{"formula": "InGaZnO4 in a low-density amorphous state at 5.24 g/cm³", "case": "Zn atom (bonded to 4 O at 1.93 to 1.99 Å), no defects, quench #1", "xc": "HSE06 on r2SCAN geometries", "remark": "such values missed their lab check; a learned potential made the glass", "quadrupole coupling C_Q of ⁶⁷Zn [MHz]": 11.3}